Simulation summary

According to MACE-MPA-0 (machine-learned potential), a neutral Zn vacancy defect in monoclinic ZnSiO$_3$ (zinc metasilicate) in C2/m (30-atom host supercell, chemical potentials taken from the elemental phases) has a formation energy of 5.24 eV.
At the PBE level, a neutral Si vacancy defect (site 2 of 4) in monoclinic SnSi$_4$C$_3$Ge$_2$ in Cm (30-atom host supercell, chemical potentials taken from the elemental phases) shows a formation energy of -0.38 eV.
According to PBE, a neutral N vacancy defect (next to 3 Al and 1 Ga) in trigonal YGaAl$_2$N$_4$ in P3m1 (32-atom host supercell, chemical potentials taken from the elemental phases) has a formation energy of 4.67 eV.
At the PBEsol level, a neutral Al vacancy defect (site 1 of 3) in rhombohedral InAl$_5$N$_6$ in R3 (24-atom host supercell, chemical potentials taken from the elemental phases) shows a formation energy of 9.19 eV.
According to r2SCAN, a neutral O interstitial in GeSi3O8 in Cmmm (24-atom cell, from the pure elements) has a formation energy of 4.80 eV.
According to MACE-MPA-0 (machine-learned potential), a neutral Ga vacancy defect (6-fold site) in triclinic Ru$_3$Ga$_4$ in P$\bar{1}$ (Ga-rich case, periodic cell with 35 atoms) has a formation energy of 1.89 eV.
According to PBE, a neutral Li vacancy defect (next to 4 As and 4 Li) in cubic Li$_3$As (trilithium arsenide) in Fm$\bar{3}$m (Li-rich case, periodic cell with 64 atoms) has a formation energy of 0.56 eV.
According to r2SCAN, a neutral Si vacancy defect (next to 1 Ge and 3 Si) in orthorhombic ordered Si$_{0.5}$Ge$_{0.5}$ in Ama2 (Ge-rich case, periodic cell with 32 atoms) (remark: doubtful: a label or description may not fit the structure that was computed) has a formation energy of 2.78 eV.
According to LDA, a neutral Ag vacancy defect (next to 8 Ag and 4 Sb) in tetragonal Ag$_9$InSnSb in P4mm (24-atom host supercell, chemical potentials taken from the elemental phases) (remark: doubtful: it includes the strain energy of another functional's geometry) has a formation energy of 0.90 eV.
At the r2SCAN level, neutral Cu in an interstitial position in cubic CsRbPdCl$_6$ in F$\bar{4}$3m (36-atom host supercell, chemical potentials taken from the elemental phases) shows a formation energy of -0.64 eV.
At the LDA level, a neutral Zn vacancy (next to 4 Cd, 4 Pt and 4 Zn) in LiPt3CdZn3 in P-4m2 (32-atom cell, from the pure elements) (remark: doubtful: it includes the strain energy of another functional's geometry) shows a formation energy of 0.86 eV.
At the PET-OMat-S+D3(BJ) (machine-learned potential) level, a neutral O vacancy (6-fold site) in hexagonal La2O3 in P-3m1 (30-atom cell, La-rich) shows a formation energy of 0.69 eV.
At the PBEsol level, neutral antisite P on the In sublattice (site 6 of 6) in monoclinic ordered InP$_{0.5}$As$_{0.5}$ in Pm (24-atom host supercell, chemical potentials taken from the elemental phases) shows a formation energy of 1.86 eV.
At the LDA level, a neutral Pt vacancy defect in orthorhombic ZrPtSi$_2$ in Pmma (32-atom host supercell, chemical potentials taken from the elemental phases) shows a formation energy of 2.08 eV.
According to PET-OMAD-S (machine-learned potential), a neutral Ti-on-Li antisite in LiTi2S4 in Fd-3m (28-atom cell, from the pure elements) has a formation energy of 0.91 eV.
At the LDA level, neutral antisite Al on the Mo sublattice in hexagonal MoAl$_5$ in P6$_3$22 (Mo-rich case, periodic cell with 48 atoms) (remark: doubtful: it includes the strain energy of another functional's geometry) shows a formation energy of 2.70 eV.
According to LDA, a neutral P vacancy defect in antifluorite dirhodium phosphide (Rh-rich case, periodic cell with 24 atoms) (remark: doubtful: it includes the strain energy of another functional's geometry) has a formation energy of 3.87 eV.
At the PBEsol level, a neutral O interstitial in hexagonal SiO$_2$ (silicon(IV) oxide) in P6$_3$22 (O-rich case, periodic cell with 36 atoms) (remark: doubtful: the cell's symmetry or starting geometry may have kept it from a lower structure) shows a formation energy of 3.31 eV.
According to LDA, a neutral S vacancy defect in cubic ordered ZnSe$_{0.25}$S$_{0.75}$ in P$\bar{4}$3m (32-atom host supercell, chemical potentials taken from the elemental phases) (remark: doubtful: it includes the strain energy of another functional's geometry) has a formation energy of 4.53 eV.
According to PBE, a neutral B vacancy defect in hexagonal NaPt$_3$B in P6/mmm (30-atom host supercell, chemical potentials taken from the elemental phases) (remark: doubtful: it includes the strain energy of another functional's geometry) has a formation energy of 1.64 eV.
According to PBE+D3, a neutral Se-on-S antisite (site 1 of 2) in GeSSe in P3m1 (24-atom cell, from the pure elements) has a formation energy of 0.18 eV.
At the r2SCAN level, a neutral Hg vacancy defect (site 5 of 5) in monoclinic ordered HgS$_{0.6}$Te$_{0.4}$ in Cm (30-atom host supercell, chemical potentials taken from the elemental phases) shows a formation energy of 1.25 eV.
According to MACE-MPA-0+D3(BJ) (machine-learned potential), a neutral Sc vacancy defect in tetragonal ordered Sc$_{0.5}$Al$_{0.5}$N in P4/mmm (32-atom host supercell, chemical potentials taken from the elemental phases) has a formation energy of 8.61 eV.
According to PBEsol, a neutral Cd interstitial in Cd3ZnTe4 in P-43m (32-atom cell, from the pure elements) has a formation energy of 1.67 eV.